DFT (LDA) gives a two-dimensional structure of HfTeSe4 [No. 12] (3L) an electron band mass of 0.12 m_e.

DFT (LDA) predicts that a two-dimensional structure of ScSeCl [No. 59] (1-layer slab) (remark: doubtful) has an electron band mass of 1.42 m_e.

hybrid DFT (HSE06) predicts that K2SBrCl5 [I4mm] has an electron band mass of 0.51 m_e.

DFT (r2SCAN) predicts that Ba3Mg5ZnSb6 [No. 157] has an electron band mass of 0.33 m_e.

HLE17 predicts that Na3WO3F3 [R3] has an electron band mass of 4.37 m_e.

rVV10 gives NaAuI3 [No. 12] an electron band mass of 0.37 m_e.

DFT-PBEsol predicts that RaSr2F6 [No. 139] has an electron band mass of 0.52 m_e.

DFT (r2SCAN) predicts that ordered Sc0.4In0.2Al0.4N [No. 44] has an electron band mass of 0.46 m_e.

r²SCAN+rVV10 predicts that 3R-molybdenum ditelluride has an electron band mass of 0.55 m_e.

DFT (LDA) predicts that ordered Hg0.4Zn0.6S [No. 44] has an electron band mass of 0.07 m_e.

LDA (VWN) gives Mg4N2HF [No. 74] an electron band mass of 0.73 m_e.

DFT (LDA) gives BiInSb2Se6 [Cm] an electron band mass of 0.21 m_e.

hybrid DFT (HSE06) predicts that Al3Ga2N3As2 [No. 5] has an electron band mass of 0.31 m_e.

GLLB-SC gives ordered Sn1.5SiGe0.5N4 [No. 8] an electron band mass of 0.25 m_e.

r²SCAN+rVV10 gives KGeTe3 [No. 2] an electron band mass of 0.57 m_e.

hybrid DFT (HSE06) predicts that BeZnGe2As4 [I-42m] has an electron band mass of 0.13 m_e.

hybrid DFT (HSE06) predicts that MgAl2Te4 [No. 5] (remark: doubtful) has an electron band mass of 0.28 m_e.

DFT-PBEsol gives Ba2CPNBr2 [No. 8] (remark: doubtful) an electron band mass of 1.23 m_e.

rev-vdW-DF2 predicts that GaAlSe3 [No. 12] has an electron band mass of 0.17 m_e.

DFT (r2SCAN) gives Ca2LaYAg2Te6 [No. 12] an electron band mass of 0.70 m_e.

PBEsol+D3(BJ) gives AgBC4P2N2 [Cmm2] an electron band mass of 2.69 m_e.

DFT (LDA) predicts that AlPS4 [C2/m] has an electron band mass of 0.62 m_e.

rSCAN predicts that RbClF [I4/mmm] has an electron band mass of 1.70 m_e.

HISS predicts that a two-dimensional structure of ordered ReS0.5Se0.5Te [No. 2] (2L) has an electron band mass of 1.72 m_e.